DFT results

Calculations on a Ga-site vacancy with H added, near the interface of Al2SiO5 on GaN(0001) (3.5 Å inside GaN from interface 1, Al2SiO5/GaN on the (0001) Ga face) with HSE06 (remark: one site in one model; this method missed its lab check) yield an isotropic N-14 hyperfine coupling constant of the atom with the largest spin density, charge state -1 of 36.5 MHz.